According to r2SCAN molecular dynamics, the recoil ejection of SiCl from the surface of Cl-substituted H:Si(100)-(2×1) (5.1 Cl/nm² replacing H, originally one H per dimer atom) (kick along the outward normal to the group SiCl as a whole, which has 3 Si-Si bonds to the surface and whose Si lies 1.93 Å below the highest atom, 1.18 nm² cell at 0 K, one trajectory after a recoil of 9.554 eV) has a restoring force on the SiCl group at t = 121.74 fs of 0.86 eV/Å and a restoring force on the SiCl group at t = 161.34 fs of 0.35 eV/Å.